## Cs$_4$BiNbBr$_{12}$ (R$\bar{3}$m)
PBE results
calculated band gap: 0.48 eV

## In$_2$AlAs$_2$Sb (Imm2), (010)-oriented surface, t$_{film}$ = 4.3 Å
r2SCAN results
calculated band gap: 1.29 eV